Relaxed structures from a DFT study of Gd on Sc's site in ScAl7N8 (Cm)

They can include metastable forms and reference structures, such as a clean host or a free molecule. Learned potentials proposed many of the starting structures, and made any amorphous part.

A periodic cell (Al28GdN32Sc3, charge +2), relaxed in DD-RSH-CAM with forces of up to 0.20 eV/Å left:
64
Lattice="-5.0116 6.3218 5.4805 5.0116 6.3218 -5.4805 -5.0257 6.3218 -5.484" pbc="T T T"
Al 0.042 11.046 -8.2
N -0.629 9.492 -7.411
Al -2.501 9.489 -7.314
Al -2.443 12.635 -7.284
N -0.526 12.641 -7.29
N -2.944 6.333 -5.478
N 2.055 6.332 -5.47
N -3.022 9.473 -5.454
Sc -0.013 9.47 -5.488
N 2.063 9.478 -5.46
Sc -5.029 12.649 -5.463
N -2.961 12.634 -5.465
Al 0.031 6.319 -5.433
Al -4.942 9.542 -5.446
Al -4.971 15.811 -5.435
N -3.025 15.805 -5.443
N -0.559 7.808 -4.473
Al -2.447 7.881 -4.514
Al 2.473 7.937 -4.477
N -5.602 10.968 -4.471
Al -2.478 11.073 -4.526
N -0.591 11.146 -4.493
Al -2.496 14.203 -4.53
N -5.595 14.327 -4.489
N -5.598 17.317 -4.477
N -5.637 8.096 -4.366
Al 0.088 10.972 -2.784
N -3.066 4.719 -2.704
Al 0.035 4.768 -2.711
N 1.935 4.753 -2.704
N -3.064 7.914 -2.702
Al 0.022 7.868 -2.701
N 1.926 7.884 -2.68
Al -5.003 11.021 -2.712
N -3.099 11.023 -2.723
N -3.091 14.246 -2.72
Al -5.003 14.262 -2.732
Al -4.956 7.928 -2.635
N -0.677 12.609 -2.217
N -0.624 6.313 -1.911
N -5.642 9.481 -1.88
Al -2.651 12.632 -1.889
N -0.511 3.125 -1.79
Al -2.437 3.155 -1.811
Al -2.503 6.312 -1.825
Al -7.522 9.473 -1.809
Al -2.435 9.481 -1.8
N -0.518 9.488 -1.8
Al -7.419 12.64 -1.815
N -5.506 12.644 -1.81
Gd -0.148 12.768 -0.115
Al -4.96 6.303 0.039
N -3.019 6.318 0.037
Sc -5.026 9.491 0.041
N -2.956 9.488 0.023
Al -2.443 7.92 0.948
Al -2.453 4.723 0.957
N -5.617 7.774 0.999
Al -2.461 11.034 0.979
Al -7.489 11.09 0.957
N -5.591 11.164 1.012
Al -4.914 7.963 2.692
N -3.052 4.745 2.776
N -3.052 7.886 2.772
